First-principles data

Calculations on ordered Mg0.5Cd0.5Se (No. 33) with r2SCAN meta-GGA yield a net magnetic moment μ of 0.00 μB per atom.

With r2SCAN meta-GGA, we obtain for AcCs3F6 (No. 14) a net magnetic moment μ of 0.00 μB per atom.

With r2SCAN+D4, we obtain for UBr3F (No. 12) (remark: the magnetic order is undecided) a net magnetic moment μ of 0.40 μB per atom.

With r2SCAN meta-GGA, we obtain for RhSi (Pnma) a net magnetic moment μ of 0.00 μB per atom.